Calculated properties

r2SCAN run on BiSbOS2, isolated sheet finished: mixing enthalpy ΔH_mix with respect to Sb2OS2 and Bi2OS2 in the same 2D structure = 3.941 meV atom⁻¹